Computed values

At the DFT (PBEsol) level, Ta3Ti2Tl3 (Amm2) (remark: doubtful: the cell and its end members may not have kept one structure) shows an energy of mixing from Ti5Tl3 and Ta5Tl3 in the Cmmm structure of 28.22 meV/atom.